Simulation summary

compound & space group & case & theory & remark & result \\
\hline
(10-11) AlB2-type chromium diboride surface & - & 7.7 Å thin film & TM & - & average DOS within approximately ±0.2 eV of the Fermi level 0.525 states/eV per atom; spin polarization around the Fermi energy -18.13 %; maximum site-projected spin moment 0.469 μ_B \\
Sn5Ge3Si4 & Pm & Ga substituting for Si (next to 2 Ge and 2 Si), 1 in 8 & hybrid DFT (HSE06) & - & average DOS within approximately ±0.4 eV of the Fermi level 0.111 states/eV per atom \\
(010) Ag2 As1 Se3 surface & Imm2 & 12.0 Å thin film & r²SCAN+SOC & doubtful: it includes the strain energy of another functional's geometry & E_surf 0.23 J/m^2 \\
Ga3 Mg1 Ni4 & R-3m & silicon incorporated on the gallium sublattice (SiGa) (8-fold site), 1/12 substitution & r²SCAN+SOC & - & average DOS within approximately ±0.4 eV of the Fermi level 0.442 states/eV per atom \\
Ge1 La8 S3 Se4 & R-3m & neutral selenium vacancy defect (VSe) (site 1 of 2), 32-atom supercell & DFT (r2SCAN) & - & average outward movement of the atoms coordinating the defect site -0.028 Å; greatest distance moved by any host atom 0.066 Å \\
Ag1 In5 Ni2 Pd2 & P3m1 & neutral indium vacancy defect (VIn) (site 5 of 5), 30-atom simulation cell, with respect to the elemental phases & r²SCAN+rVV10 & - & defect formation energy 2.52 eV \\
(010) C1 Hf1 N4 Zr4 surface & Imm2 & 6.8 Å thin film & r²SCAN+SOC & doubtful: it includes the strain energy of another functional's geometry & E_surf 1.59 J/m^2 \\
Ta2VO6 & P42/mnm & Mg substituting for Ta, 1 in 8 & DFT-PBEsol & not the ground state & total magnetization of the cell 9 μ_B; maximum site-projected spin moment 1.676 μ_B \\
Ag1 Nb3 O8 & Cm & arsenic incorporated on the oxygen sublattice (AsO) (site 7 of 8), 1/24 substitution & DFT-PBEsol & - & ΔE_sub 6.50 eV \\
MgTi3Co4 & R-3m & neutral Ti vacancy (8-fold site), 32-atom cell, from the pure elements & DFT (r2SCAN) & doubtful: it includes the strain energy of another functional's geometry & defect formation energy 3.95 eV \\
Y2PdAuAl4 & Amm2 & neutral Y-on-Pd antisite, 32-atom cell & TPSS & - & average DOS within approximately ±0.4 eV of the Fermi level 0.418 states/eV per atom \\
V2Ru & Cmcm & (001) surface, 6.3 Å film & DFT (r2SCAN) & - & WF 4.74 eV \\
Cd2 Mg1 S3 & - & thin film exposing the (10-10) face, around 10 Å thick, {211} surface in the parent cubic setting, substitutional Zn on the outermost Cd sites & DFT-PBEsol & - & calculated lowest direct bandgap 1.063 eV \\
(001) Au6 Bi1 Sn2 surface & C2/c & 14.0 Å thin film & DFT-PBEsol & - & E_surf 0.50 J/m^2 \\
Cu3Au-type TiIr3 & - & platinum incorporated on the titanium sublattice (PtTi), 1/8 substitution & TM & - & ΔE_sub 3.53 eV \\
(100) Al1 Ir2 Sr1 Ta1 surface & I-4m2 & 4.2 Å thin film & PET-OMat-S (machine-learned potential) & - & E_surf 1.35 J/m^2 \\